Relaxed structures from a DFT study of an O vacancy near the interface of orthorhombic HfO2(100) on amorphous SiO2

They can include metastable forms and reference structures, such as a clean host or a free molecule. Learned potentials proposed many of the starting structures, and made any amorphous part.

A periodic cell (Hf100O347Si74), relaxed in HSE06:
521
Lattice="11.312 11.2991 0 -11.2096 11.2991 0 0 0 25.829" pbc="T T T"
O -1.616 7.971 0.009
O -0.098 10.223 0.037
O -1.562 19.275 0.015
O -0.039 21.52 0.04
O -4.494 12.38 0.149
O 2.873 6.01 0.165
O -6.319 7.643 0.219
O 4.937 7.643 0.222
O 6.765 12.375 0.153
O 2.927 17.311 0.156
O 0.338 6.764 0.325
O -4.02 8.848 0.266
O 7.238 8.845 0.263
O -1.936 13.214 0.298
O 9.325 13.207 0.292
O 0.395 18.067 0.325
O -8.81 10.921 0.389
O 2.443 10.916 0.382
O -6.339 15.449 0.423
O 4.92 15.447 0.427
Hf -8.81 13.136 0.946
Hf 2.449 13.134 0.945
Hf -2.186 4.115 0.954
Hf 1.089 4.958 0.958
Hf -2.132 15.419 0.953
Hf 1.143 16.261 0.957
Hf -7.711 9.295 1.087
Hf 3.545 9.293 1.085
Hf -0.01 8.573 1.188
Hf 0.044 19.873 1.195
Hf 4.619 5.875 1.292
Hf -4.454 10.687 1.258
Hf 6.806 10.682 1.261
Hf 4.67 17.175 1.288
Hf -3.067 7.38 1.402
Hf -0.787 11.91 1.433
Hf 10.474 11.909 1.433
Hf -5.33 14.095 1.355
Hf 5.93 14.092 1.357
Hf -3.014 18.681 1.403
O -0.397 3.701 1.849
O -2.504 10.711 1.751
O 8.757 10.71 1.752
O -6.988 12.907 1.786
O 4.272 12.904 1.785
O -0.342 15.005 1.848
O -4.708 6.19 1.881
O 1.852 8.429 1.894
O -4.655 17.492 1.88
O 1.907 19.731 1.897
O 0.942 1.093 2.448
O 2.013 3.393 2.433
O -5.947 10.056 2.398
O 5.312 10.055 2.4
O 0.993 12.393 2.447
O -3.54 14.625 2.419
O 7.72 14.623 2.422
O 2.065 14.691 2.433
O -2.407 5.592 2.576
O -7.108 7.878 2.642
O -1.375 7.905 2.551
O 4.15 7.88 2.645
O -2.354 16.894 2.575
O -1.324 19.206 2.557
O 3.211 5.567 2.658
O -0.267 10.192 2.67
O -4.747 12.316 2.72
O 6.512 12.314 2.724
O 3.26 16.866 2.654
O -0.215 21.492 2.673
O 0.72 6.12 2.943
O 0.772 17.424 2.944
O -3.781 8.643 2.983
O 7.478 8.647 2.984
O -8.242 10.684 3.022
O 3.016 10.685 3.019
O -5.917 15.303 3.03
O 5.344 15.299 3.033
O -1.493 1.624 3.11
O -1.441 12.925 3.109
Hf 0.261 2.838 3.608
Hf -4.229 5.096 3.643
Hf 2.414 7.296 3.608
Hf -6.617 11.811 3.598
Hf 4.642 11.81 3.597
Hf 0.312 14.138 3.607
Hf -4.177 16.397 3.641
Hf 2.469 18.597 3.609
Hf -2.022 9.659 3.706
Hf 9.239 9.662 3.709
Hf 3.421 4.058 4.011
Hf -0.995 6.278 4.012
Hf -5.626 8.558 3.959
Hf 5.633 8.559 3.961
Hf -9.999 10.836 3.976
Hf 1.26 10.836 3.975
Hf -3.289 13.109 4.013
Hf 7.971 13.108 4.017
Hf 3.472 15.357 4.01
Hf -0.942 17.579 4.013
O -0.955 4.225 4.522
O -5.454 6.502 4.481
O 5.807 6.504 4.48
O 1.253 8.753 4.502
O -3.188 11.06 4.526
O 8.072 11.06 4.53
O -7.719 13.266 4.462
O 3.541 13.265 4.462
O -0.904 15.525 4.519
O 1.304 20.052 4.503
O 0.513 1.285 5.015
O -1.728 8.075 5.042
O -6.212 10.318 5.012
O 5.048 10.319 5.016
O 0.564 12.584 5.014
O -3.935 14.858 5.049
O -1.676 19.376 5.046
O 2.742 5.805 5.108
O 7.326 14.858 5.052
O 2.794 17.104 5.109
O 1.673 3.537 5.211
O -2.822 5.806 5.201
O -7.332 8.051 5.239
O 3.929 8.052 5.244
O -0.585 10.339 5.245
O 1.724 14.836 5.211
O -2.772 17.107 5.199
O -0.534 21.64 5.248
O -5.049 12.595 5.306
O 6.211 12.596 5.309
O 0.177 6.515 5.719
O -4.335 8.795 5.673
O 6.925 8.797 5.677
O -8.801 11.048 5.713
O 2.458 11.047 5.713
O -2.08 13.326 5.749
O -6.552 15.552 5.716
O 4.707 15.55 5.718
O 0.227 17.814 5.722
O 9.182 13.326 5.752
Hf -2.192 4.073 6.283
Hf 4.552 6.322 6.266
Hf 0.073 8.598 6.251
Hf -4.434 10.851 6.265
Hf 6.825 10.853 6.267
Hf -8.915 13.092 6.263
Hf 2.346 13.092 6.261
Hf -2.142 15.373 6.278
Hf 4.606 17.621 6.265
Hf 0.125 19.899 6.254
Hf 1.356 5.114 6.646
Hf -3.176 7.399 6.582
Hf -7.625 9.639 6.6
Hf 3.633 9.639 6.605
Hf -0.895 11.928 6.595
Hf 10.372 11.931 6.6
Hf -5.375 14.167 6.65
Hf 1.409 16.413 6.647
Hf -3.124 18.699 6.581
Hf 5.884 14.169 6.652
O -4.862 6.205 7.106
O 1.908 8.527 7.133
O -4.813 17.512 7.107
O 1.963 19.823 7.129
O -0.365 3.965 7.167
O -2.624 10.792 7.162
O 8.639 10.795 7.165
O -7.098 13.041 7.184
O 4.161 13.038 7.184
O -0.314 15.263 7.161
O 0.828 1.136 7.577
O -1.398 7.932 7.62
O -5.869 10.205 7.633
O 5.392 10.205 7.639
O 0.875 12.435 7.576
O -1.348 19.232 7.627
O 3.139 5.644 7.67
O -3.602 14.729 7.7
O 7.658 14.728 7.702
O 3.194 16.941 7.677
O -2.513 5.669 7.821
O -6.998 7.944 7.837
O 4.255 7.946 7.846
O -0.271 10.175 7.798
O -2.464 16.967 7.815
O -0.214 21.475 7.798
O 1.983 3.378 7.907
O -4.712 12.456 7.946
O 6.547 12.455 7.947
O 2.032 14.678 7.912
O 0.766 6.244 8.336
O -3.765 8.533 8.315
O 7.5 8.535 8.322
O 0.818 17.538 8.337
O -1.521 1.75 8.417
O -8.191 10.777 8.36
O 3.065 10.783 8.362
O -1.471 13.044 8.41
O -5.967 15.245 8.41
O 5.289 15.24 8.416
Hf 0.185 2.877 8.929
Hf -4.338 5.195 8.89
Hf 2.488 7.394 8.863
Hf -2.069 9.695 8.863
Hf 9.195 9.702 8.858
Hf -6.486 11.932 8.932
Hf 4.772 11.938 8.935
Hf 0.23 14.175 8.922
Hf -4.288 16.496 8.887
Hf 2.549 18.698 8.86
Hf -10.039 10.78 9.132
Hf 1.21 10.794 9.117
Hf -1.089 6.41 9.172
Hf -1.039 17.696 9.166
Hf 3.419 4.005 9.326
Hf -5.579 8.668 9.273
Hf 5.686 8.67 9.269
Hf -3.308 13.214 9.329
Hf 7.949 13.212 9.331
Hf 3.466 15.319 9.332
O 1.21 8.741 9.645
O 1.259 20.027 9.644
O -5.582 6.575 9.672
O 5.678 6.581 9.671
O -0.96 4.351 9.832
O -0.932 15.63 9.814
O -3.009 11.217 9.947
O 8.251 11.218 9.947
O -7.688 13.243 9.971
O 3.563 13.246 9.973
O 0.637 1.219 10.08
O 0.672 12.523 10.085
O 2.739 5.793 10.222
O -1.707 8.134 10.195
O -6.113 10.431 10.227
O 5.121 10.425 10.234
O 2.774 17.111 10.236
O -1.649 19.437 10.213
O -0.585 10.333 10.342
O -0.54 21.639 10.332
O -2.873 5.947 10.376
O -3.932 14.998 10.383
O 7.326 14.997 10.385
O -2.829 17.249 10.37
O -7.39 8.166 10.51
O 3.852 8.157 10.509
O 1.604 3.526 10.593
O -5.045 12.745 10.595
O 6.207 12.743 10.595
O 1.651 14.828 10.606
O -4.283 8.921 10.937
O 6.967 8.921 10.94
O 0.051 6.603 11
O -6.567 15.578 11.032
O 4.686 15.589 11.035
O 0.054 17.842 10.998
O -2.15 2.204 11.13
O -9.007 10.811 11.096
O 2.213 10.802 11.088
O -2.101 13.496 11.134
Hf 4.445 6.367 11.412
Hf 0.198 8.67 11.437
Hf 4.499 17.681 11.418
Hf 0.174 19.935 11.416
Hf -2.253 4.259 11.474
Hf -9.048 12.847 11.486
Hf 2.204 12.855 11.488
Hf -2.203 15.558 11.471
Hf -4.547 10.92 11.641
Hf 9.981 11.704 11.648
Hf 6.689 10.918 11.656
Hf -1.262 11.705 11.652
Hf 1.241 5.271 11.815
Hf -3.041 7.54 11.807
Hf 1.282 16.555 11.834
Hf -3.01 18.832 11.816
O -4.893 6.343 12.131
Hf -5.316 14.332 12.081
Hf 5.937 14.337 12.085
O -4.846 17.628 12.13
Hf 3.312 9.453 12.174
Hf -7.924 9.472 12.285
O 1.865 19.513 12.279
O -0.441 3.993 12.491
O -0.398 15.281 12.496
O 0.273 1.481 12.576
O -2.816 11.033 12.565
O 8.422 11.052 12.566
O 0.329 12.782 12.591
O 3.024 5.76 12.808
O -1.371 8.165 12.833
O 3.058 17.095 12.806
O -0.275 10.286 12.914
O -7.742 12.288 12.924
O 3.501 12.298 12.923
O -1.346 19.457 12.859
O -0.261 21.588 12.903
O -2.495 5.79 12.957
O -6.091 10.349 13.046
O -2.452 17.086 12.954
O -6.649 7.719 13.136
O 4.595 7.703 13.115
O 5.161 10.343 13.053
O -5.124 12.552 13.096
O 6.109 12.559 13.098
O 1.896 3.259 13.227
O 1.939 14.574 13.244
O -3.754 15.088 13.193
O 7.504 15.093 13.193
Si 0.281 2.868 13.378
Si 0.327 14.168 13.397
Si -5.165 7.211 13.539
Si 6.075 7.199 13.537
O -3.975 8.249 13.513
O 7.263 8.239 13.516
O -6.675 14.691 13.558
O 4.58 14.712 13.558
O 0.815 5.861 13.733
Si -6.426 11.803 13.745
Si 4.812 11.792 13.741
O 0.855 17.135 13.753
Si -0.943 9.246 13.983
O 2.671 9.778 14.039
Si -0.903 20.556 13.991
Si -3.46 5.142 14.112
Si -3.415 16.438 14.111
O -8.541 9.845 14.158
Si 2.294 6.088 14.29
Si 2.332 17.412 14.295
Si 3.158 3.477 14.35
Si 3.21 14.802 14.36
O -4.79 5.996 14.587
O -4.754 17.282 14.584
O -0.26 2.681 14.838
O 0.32 8.647 14.777
O 0.368 20.009 14.806
O -0.227 13.973 14.852
Si 1.894 8.874 15.099
O -2.058 9.589 15.101
O 9.176 9.592 15.098
O 2.875 4.846 15.15
O 2.572 7.401 15.159
O 2.942 16.178 15.151
O 2.595 18.725 15.17
Si 1.939 20.21 15.158
O -6.451 11.964 15.372
O 4.781 11.958 15.369
O -8.372 13.612 15.434
O -2.531 16.28 15.448
O -2.58 4.972 15.452
O 2.894 13.645 15.45
O -10.834 11.595 15.952
O 0.429 11.597 15.958
Si -0.231 1.767 16.166
Si -0.201 13.056 16.18
Si -7.13 13.109 16.331
Si 4.136 13.117 16.333
O -1.772 7.339 16.416
O -1.727 18.647 16.417
O -6.204 14.448 16.493
O 5.088 14.439 16.497
Si -2.044 8.929 16.596
O 1.844 9.52 16.603
O -1.751 12.848 16.584
O 9.53 12.871 16.569
Si -2.028 20.235 16.594
Si -1.876 5.756 16.693
Si -1.834 17.064 16.691
O 1.856 20.816 16.678
O -0.48 5.008 17.027
O -0.442 16.309 17.035
Si 0.617 10.443 17.102
Si 0.619 21.758 17.123
O -3.765 14.381 17.249
O 0.556 2.63 17.281
O 0.577 13.918 17.302
O 7.519 14.371 17.282
O 7.759 9.142 17.394
O -3.461 9.152 17.403
O -0.785 9.634 17.353
O -0.789 20.961 17.366
Si -5.22 14.888 17.696
Si 6.061 14.881 17.709
O -7.55 12.678 17.841
O 3.717 12.688 17.844
Si -2.582 13.471 17.816
Si 8.717 13.466 17.825
Si -0.21 3.804 18.089
O -2.657 5.556 18.076
Si -0.189 15.102 18.098
O -5.161 16.46 18.103
O 6.12 16.455 18.109
O -2.626 16.866 18.067
O 0.98 11.233 18.47
O -10.38 11.296 18.476
O -1.559 3.09 18.669
O 8.096 12.245 18.66
O -3.241 12.276 18.665
O -1.55 14.397 18.662
Si -4.181 8.908 18.863
Si 7.046 8.905 18.86
Si -3.951 5.801 18.969
O -5.688 14.063 18.999
O 5.585 14.059 19.011
Si -3.919 17.102 18.962
O -5.795 9.055 19.151
O 5.435 9.055 19.155
O 0.668 4.314 19.316
O -3.96 7.372 19.256
O 7.269 7.371 19.258
Si -6.981 13.151 19.302
Si 4.287 13.151 19.308
O 0.687 15.6 19.331
O 1.254 6.886 19.669
O 1.311 18.168 19.657
O -3.463 9.936 19.885
O 7.772 9.926 19.88
Si 0.341 10.921 19.921
O -1.201 11.287 19.916
Si -2.782 11.394 19.933
Si 0.383 22.213 19.946
Si 8.471 11.372 19.959
O 0.606 20.636 20.031
O 0.506 9.343 20.09
O 10.044 11.225 20.073
O 4.756 11.849 20.113
O -6.508 11.85 20.107
Si 1.158 5.421 20.349
O -7.94 13.959 20.348
O -3.822 5.062 20.391
O -8.178 8.685 20.366
O 3.056 8.715 20.38
O 3.329 13.96 20.352
O -3.779 16.357 20.38
Si 1.193 16.711 20.352
Si 1.597 19.5 20.533
Si 1.526 8.214 20.557
Si -6.575 8.773 20.568
Si 4.662 8.781 20.577
O 2.632 5.096 20.887
O 2.664 16.383 20.895
O -10.199 11.726 21.117
O 1.016 11.751 21.113
O 8.008 12.185 21.248
O -6.141 15.627 21.197
O 5.113 15.653 21.192
O -6.063 7.433 21.32
O 5.167 7.434 21.325
O -3.174 12.182 21.262
Si 3.551 3.894 21.397
Si 3.602 15.195 21.4
O 0.188 5.495 21.648
O -6.217 9.911 21.666
O 5.036 9.914 21.676
Si -6.521 11.483 21.686
Si 4.721 11.484 21.692
Si -4.64 15.91 21.665
Si 6.615 15.917 21.67
O 0.225 16.807 21.65
O 1.07 7.911 22.084
O 1.119 19.222 22.059
O -3.975 14.56 22.228
O 7.26 14.561 22.238
O 3.293 11.748 22.334
O -7.935 11.759 22.355
Si -3.951 12.966 22.401
Si 7.271 12.969 22.41
Si -9.511 11.955 22.542
Si 1.722 11.965 22.533
O -5.439 12.356 22.503
O 5.779 12.367 22.531
O -4.773 5.768 22.811
Si 0.452 6.595 22.814
O -4.726 17.066 22.799
Si 0.502 17.913 22.807
Si -5.8 7.023 22.866
Si 5.451 7.017 22.866
O 3.341 3.663 22.992
O 3.401 14.958 22.996
O 1.376 2.124 23.14
O 1.421 13.435 23.137
O 4.08 6.683 23.634
O 1.229 10.884 23.646
O 4.133 17.997 23.625
O -0.908 6.744 23.664
O -5.091 8.219 23.724
O 6.162 8.212 23.724
O -10.008 10.874 23.653
O -0.853 18.062 23.666
O 1.611 6.199 23.849
O -3.118 12.714 23.768
O 8.125 12.71 23.764
O 1.665 17.518 23.838
Si 2.497 2.844 24.11
Si 2.547 14.143 24.109
Si 2.819 6.946 24.647
Si 2.874 18.255 24.642
O -7.903 13.042 24.944
O 3.35 13.034 24.94
O 2.651 8.471 25.149
Si -5.391 8.677 25.225
Si 5.865 8.674 25.224
Si -10.109 11.063 25.236
Si 1.143 11.066 25.231
O 2.708 19.778 25.151
Si -1.116 6.426 25.254
Si -3.303 13.226 25.26
Si 7.954 13.221 25.259
Si -1.061 17.732 25.254
O 1.865 3.571 25.475
O -0.627 4.782 25.513
O 1.92 14.871 25.476
O -0.572 16.088 25.51
O -6.06 10.099 25.616
O 5.197 10.097 25.617
O -3.795 14.722 25.619
O 7.463 14.716 25.621
O 0.586 1.227 25.755
O -2.661 5.884 25.806
O 0.634 12.528 25.755
O -2.606 17.189 25.805
